Within PBEsol+U, CrNbO6Ta (P4_2nm, No. 102) (remark: without LO-TO splitting) is found to have an ω_max(Γ) of 804 1/cm.
AgCdCuSe4Si (I-4, No. 82) was studied in r²SCAN (remark: without LO-TO splitting), where its ω_max(Γ) equals 400 1/cm.
Within r²SCAN, Ba2Nb2O7 (C2/m) (remark: without LO-TO splitting) is found to have an ω_max(Γ) of 890 1/cm.
Within r²SCAN, BaAl2Si2O8 (P21/c) (remark: without LO-TO splitting) is found to have an ω_max(Γ) of 1092 1/cm.
Within r²SCAN, Cu2S3Zr (C2/m, No. 12) (remark: has imaginary modes; without LO-TO splitting) is found to have an ω_max(Γ) of 362 1/cm.
HgLiO4P (P-42_1m, No. 113) was studied in r²SCAN (remark: without LO-TO splitting), where its ω_max(Γ) equals 1065 1/cm.
Cl3IrTe6 (R-3c, No. 167) was studied in r²SCAN+rVV10 (remark: without LO-TO splitting), where its ω_max(Γ) equals 191 1/cm.
Within r²SCAN, O6PtScTa (P4_2nm, No. 102) (remark: without LO-TO splitting) is found to have an ω_max(Γ) of 823 1/cm.
Within r²SCAN+U, CaZnNiF6 (P42nm) (remark: without LO-TO splitting) is found to have an ω_max(Γ) of 510 1/cm.
Bi4S9Sb2 (C2/c, No. 15) was studied in r²SCAN+rVV10 (remark: without LO-TO splitting), where its ω_max(Γ) equals 310 1/cm.
Cr3GaSe8Ti (R3m, No. 160) was studied in r²SCAN (remark: without LO-TO splitting), where its ω_max(Γ) equals 324 1/cm.
Within r²SCAN+U, F6FeRh (R-3, No. 148) (remark: without LO-TO splitting) is found to have an ω_max(Γ) of 604 1/cm.
Within r²SCAN+rVV10, molybdenum oxytetrafluoride (P2_1/c, No. 14) (remark: without LO-TO splitting) is found to have an ω_max(Γ) of 1084 1/cm.
O29Ta12 (C2/m, No. 12) was studied in r²SCAN (remark: without LO-TO splitting), where its ω_max(Γ) equals 1027 1/cm.
double perovskite DyNbO6Sr2 was studied in r²SCAN (remark: without LO-TO splitting), where its ω_max(Γ) equals 784 1/cm.
Within r²SCAN, InO(OH) (Pmn21) (remark: without LO-TO splitting) is found to have an ω_max(Γ) of 2665 1/cm.